1. PbSnTe$_2$ (110) (No. 123), t$_{film}$ = 6.4 Å: hybrid DFT (HSE06) electron affinity 3.23 eV
2. NbVO5 (Cm), (010) surface, 3.7 Å film: PBE0+D3(BJ)-ATM electron affinity 3.73 eV
3. InGaPSb (11$\bar{2}$0) (No. 156), t$_{film}$ = 8.4 Å: hybrid DFT (HSE06) electron affinity 3.61 eV
4. CdCl$_2$ (No. 166), sheet, 2L: DFT (r2SCAN) electron affinity 4.00 eV
5. Hg$_3$STe$_2$ (11$\bar{2}$0) (No. 156), t$_{film}$ = 4.5 Å: DFT-PBEsol electron affinity 3.92 eV
6. Zn2SeTe (R3m), (11-20) surface, 6.3 Å film: PW91 electron affinity 3.79 eV
7. InGaSe$_2$ (No. 8), sheet, 4L: DFT (LDA) (remark: doubtful) electron affinity 4.38 eV
8. RbLuSe$_2$ (11$\bar{2}$0) (No. 166), t$_{film}$ = 8.3 Å: DFT-PBEsol electron affinity 2.38 eV
9. CrCl$_3$, sheet: RPBE electron affinity 4.98 eV
10. In$_2$Ga$_2$AlSb$_5$ (11$\bar{2}$0) (No. 160), t$_{film}$ = 6.8 Å: DFT-PBEsol electron affinity 4.59 eV
11. MgZn$_3$S$_2$Se$_2$ (11$\bar{2}$0) (No. 156), t$_{film}$ = 10.0 Å: PBE0@PBE electron affinity 3.08 eV
12. In$_2$PSb (11$\bar{2}$0) (No. 160), t$_{film}$ = 6.6 Å: DFT-PBEsol electron affinity 4.62 eV